First-principles data

Task: estimate the HSE06 on r2SCAN+rVV10 geometries result for wurtzite AlN with Zn on 16.7% of the cation sites and V on 8.33% of the cation sites (stress-free, one quasi-random Al36Zn8V4N48 cell, lowest unconstrained path found for polarization reversal in 48 formula units) (remark: not checked against measurements).
Answer: ferroelectric switching barrier 85.2 meV per formula unit

Q: What does r2SCAN+rVV10 give for wurtzite-structure AlN with 33.3% of its cation sites occupied by Dy (no applied stress, one quasirandom Al32Dy16N48 supercell, single-domain homogeneous reversal by way of the h-BN-type structure) (remark: not checked against measurements)?
A: The ferroelectric switching barrier is 225.9 meV per formula unit, the total energy change on polarization reversal with the dopant configuration frozen is 2.0 meV per formula unit and the spontaneous polarization P_s (half the switched charge along c) is 107.8 μC cm⁻².

Task: estimate the HSE06 on r2SCAN+rVV10 geometries result for Al,Ge-codoped polar orthorhombic (Pca2_1) Hf0.5Zr0.5O2 with Al on 6.25% and Ge on 3.12% of the cation sites and compensating vacancies on 1.56% of the O sites (no applied stress, Zr15Hf14Al2GeO63 quasirandom supercell (one configuration), homogeneous reversal via polar-spacer layer interchange) (remark: not checked against measurements).
Answer: ferroelectric switching barrier 28.2 meV per formula unit

Task: estimate the GGA-PBEsol result for polar orthorhombic (Pca21) HfO2 with Al on 12.5% of the cation sites, Ti on 6.25% of the cation sites and compensating vacancies on 3.12% of the O sites (stress-free, one quasi-random Hf26Al4Ti2O62 cell, uniform polarization reversal with the polar and spacer layers swapping roles) (remark: not checked against measurements; the polar phase is strongly distorted; the band's highest image may be no saddle).
Answer: ferroelectric switching barrier 38.6 meV per formula unit

Task: estimate the r²SCAN result for polar orthorhombic (Pca21) HfO2 with N on 3.12% of the anion sites and compensating vacancies on 1.56% of the O sites (crossing pathway (O through the cation planes, via Pbcm), uniform ferroelectric switching in a Hf32O61N2 supercell at zero stress) (remark: not checked against measurements).
Answer: ferroelectric switching barrier 191.1 meV per formula unit, total energy change on polarization reversal with the dopant configuration frozen 21.5 meV per formula unit and spontaneous polarization P_s (half the switched charge along c) 68.6 μC cm⁻²

Task: estimate the r2SCAN+rVV10 result for wurtzite GaN alloyed with Sc at 16.7% of cation sites, where Sc-containing and Sc-free basal cation planes alternate (free of stress, Ga40Sc8N48 per cell, easiest unconstrained route found for 180° polarization switching in 48 formula units) (remark: not checked against measurements).
Answer: ferroelectric switching barrier 102.6 meV per formula unit

Task: estimate the r²SCAN result for wurtzite-structure Al0.83Sc0.17N with 8.33% of its cation sites occupied by Ga (no applied stress, one quasirandom Al36Sc8Ga4N48 supercell, single-domain homogeneous reversal by way of the h-BN-type structure) (remark: not checked against measurements).
Answer: ferroelectric switching barrier 183.9 meV per formula unit and total energy change on polarization reversal with the dopant configuration frozen 1.6 meV per formula unit

Task: estimate the GGA-PBEsol result for polar orthorhombic (Pca21) HfO2 with Sc on 3.12% of the cation sites and F on 1.56% of the anion sites (stress-free, one quasi-random Hf31ScO63F cell, uniform polarization reversal with oxygen crossing the cation planes, through Pbcm) (remark: not checked against measurements).
Answer: ferroelectric switching barrier 165.3 meV per formula unit, total energy change on polarization reversal with the dopant configuration frozen 0.0 meV per formula unit and spontaneous polarization P_s (half the switched charge along c) 66.9 μC cm⁻²

Q: What does GGA-PBEsol give for polar orthorhombic (Pca21) HfO2 with Ti on 6.25% of the cation sites ((111) film at 0% biaxial strain, one quasi-random Hf30Ti2O64 cell, uniform polarization reversal with the polar and spacer layers swapping roles) (remark: not checked against measurements)?
A: The ferroelectric switching barrier is 69.6 meV per formula unit, the total energy change on polarization reversal with the dopant configuration frozen is 0.0 meV per formula unit and the spontaneous polarization P_s (half the switched charge along c) is 54.6 μC cm⁻².

Q: What does r2SCAN+rVV10 give for wurtzite AlN with B on 16.7% of the cation sites, with the dopants filling adjacent basal planes in turn (stress-free, Al40B8N48 cell, uniform polarization reversal through the layered hexagonal structure) (remark: not checked against measurements)?
A: The ferroelectric switching barrier is 372.8 meV per formula unit and the total energy change on polarization reversal with the dopant configuration frozen is -0.1 meV per formula unit.

Q: What does r2SCAN+rVV10 give for Ca,Mo-codoped polar orthorhombic ZrO2 (Pca2₁) with 3.12% Ca and 3.12% Mo on the cation sites (stress-free, one Zr30CaMoO64 SQS, homogeneous ferroelectric reversal, oxygen shifting across the cation planes via the Pbcm phase) (remark: not checked against measurements)?
A: The ferroelectric switching barrier is 126.2 meV per formula unit, the total energy change on polarization reversal with the dopant configuration frozen is 0.2 meV per formula unit and the spontaneous polarization P_s (half the switched charge along c) is 67.4 μC cm⁻².

Q: What does LDA give for Al,Ta-codoped polar orthorhombic Hf0.5Zr0.5O2 (Pca2₁) with 3.12% Al and 3.12% Ta on the cation sites (stress-free, one Hf15Zr15AlTaO64 SQS, homogeneous ferroelectric reversal, oxygen shifting across the cation planes via the Pbcm phase) (remark: not checked against measurements)?
A: The ferroelectric switching barrier is 143.5 meV per formula unit, the total energy change on polarization reversal with the dopant configuration frozen is -1.0 meV per formula unit and the spontaneous polarization P_s (half the switched charge along c) is 69.4 μC cm⁻².

Q: What does r2SCAN+rVV10 give for polar orthorhombic (Pca21) Hf0.5Zr0.5O2 with Gd on 3.12% of the cation sites, Sc on 3.12% of the cation sites and compensating vacancies on 1.56% of the O sites (stress-free, one quasi-random Hf15Zr15GdScO63 cell, uniform polarization reversal with the polar and spacer layers swapping roles) (remark: not checked against measurements; the band's highest image may be no saddle; another path to the same state is lower)?
A: The ferroelectric switching barrier is 98.4 meV per formula unit.

Task: estimate the HSE06 on r2SCAN+rVV10 geometries result for In,Nb-codoped polar orthorhombic ZrO2 (Pca2₁) with 3.12% In and 3.12% Nb on the cation sites (fully relaxed, one Zr30InNbO64 SQS, uniform switching through the tetragonal P4_2/nmc structure) (remark: not checked against measurements).
Answer: ferroelectric switching barrier 37.3 meV per formula unit

Task: estimate the HSE06 on r2SCAN+rVV10 geometries result for wurtzite AlN with Sc on 33.3% of the cation sites, with the dopants filling whole columns along c (stress-free, Al32Sc16N48 cell, lowest unconstrained path found for polarization reversal in 48 formula units) (remark: not checked against measurements).
Answer: ferroelectric switching barrier 72.8 meV per formula unit

Q: What does HSE06 on r2SCAN+rVV10 geometries give for La,Sc-codoped polar orthorhombic (Pca2_1) Hf0.5Zr0.5O2 with La on 6.25% and Sc on 6.25% of the cation sites and compensating vacancies on 3.12% of the O sites (stress-free, one Hf14Zr14La2Sc2O62 SQS, homogeneous ferroelectric reversal, oxygen shifting across the cation planes via the Pbcm phase) (remark: not checked against measurements; the polar phase is strongly distorted)?
A: The ferroelectric switching barrier is 168.4 meV per formula unit.

Task: estimate the r²SCAN result for wurtzite GaN with 25% Mg and 25% Ti on the cation sublattice (no applied stress, one quasirandom Ga24Mg12Ti12N48 supercell, single-domain homogeneous reversal by way of the h-BN-type structure) (remark: not checked against measurements).
Answer: ferroelectric switching barrier 157.5 meV per formula unit, total energy change on polarization reversal with the dopant configuration frozen 16.6 meV per formula unit and spontaneous polarization P_s (half the switched charge along c) 118.6 μC cm⁻²

Q: What does r2SCAN+rVV10 give for polar orthorhombic (Pca21) ZrO2 with N on 3.12% of the anion sites and compensating vacancies on 1.56% of the O sites (uniform switching with interconversion of polar and spacer layers, Zr32O61N2 supercell, no external stress) (remark: not checked against measurements)?
A: The ferroelectric switching barrier is 49.1 meV per formula unit, the total energy change on polarization reversal with the dopant configuration frozen is 32.7 meV per formula unit and the spontaneous polarization P_s (half the switched charge along c) is 50.7 μC cm⁻².

Task: estimate the r²SCAN result for polar orthorhombic (Pca21) ZrO2 with Al on 12.5% of the cation sites and compensating vacancies on 3.12% of the O sites (stress-free, one quasi-random Zr28Al4O62 cell, uniform polarization reversal with oxygen crossing the cation planes, through Pbcm) (remark: not checked against measurements; the polar phase is strongly distorted).
Answer: ferroelectric switching barrier 171.2 meV per formula unit, total energy change on polarization reversal with the dopant configuration frozen 22.9 meV per formula unit and spontaneous polarization P_s (half the switched charge along c) 81.3 μC cm⁻²

Task: estimate the GGA-PBEsol result for polar orthorhombic (Pca21) Hf0.5Zr0.5O2 with Al on 6.25% of the cation sites and compensating vacancies on 1.56% of the O sites ((001) film at -3% biaxial strain, one quasi-random Hf15Zr15Al2O63 cell, uniform polarization reversal through the tetragonal structure) (remark: not checked against measurements).
Answer: ferroelectric switching barrier 67.1 meV per formula unit, total energy change on polarization reversal with the dopant configuration frozen 39.8 meV per formula unit and spontaneous polarization P_s (half the switched charge along c) 54.9 μC cm⁻²

Q: What does r²SCAN give for polar o-ZrO2 with 6.25% of the cations replaced by Al and 1.56% of the O sites left vacant as compensation (stress-free, one Zr30Al2O63 SQS, homogeneous ferroelectric reversal, oxygen shifting across the cation planes via the Pbcm phase) (remark: not checked against measurements)?
A: The ferroelectric switching barrier is 139.7 meV per formula unit, the total energy change on polarization reversal with the dopant configuration frozen is 15.0 meV per formula unit and the spontaneous polarization P_s (half the switched charge along c) is 75.2 μC cm⁻².

Task: estimate the HSE06 on r2SCAN+rVV10 geometries result for wurtzite AlN with Hf on 4.17% of the cation sites and C on 4.17% of the anion sites (no applied stress, one quasirandom Al46Hf2C2N46 supercell, lowest-energy route found for polarity inversion of 48 f.u., path unconstrained) (remark: not checked against measurements).
Answer: ferroelectric switching barrier 79.8 meV per formula unit

Q: What does r2SCAN+rVV10 give for wurtzite-structure GaN with 16.7% of its cation sites occupied by Lu ((0001) film, in-plane biaxial strain +2%, a single quasi-random Ga40Lu8N48 configuration, best (lowest) unconstrained path found for reversing P in 48 f.u.) (remark: not checked against measurements)?
A: The ferroelectric switching barrier is 87.0 meV per formula unit.

Q: What does HSE06 on r2SCAN+rVV10 geometries give for polar o-Hf0.5Zr0.5O2 with 6.25% of the cations replaced by Ga and 1.56% of the O sites left vacant as compensation ((111) thin film, in-plane biaxial strain 0%, one Hf15Zr15Ga2O63 quasirandom supercell, homogeneous ferroelectric switching with the path passing through the tetragonal polymorph) (remark: not checked against measurements; the tetragonal structure is distorted)?
A: The ferroelectric switching barrier is 39.7 meV per formula unit.